First-principles data

* AgRuH2Cl8 (P-1): r2SCAN+rVV10 shortest H–Cl distance 1.32 Å, shortest Ru–Cl distance 2.30 Å, shortest Ag–Cl distance 2.60 Å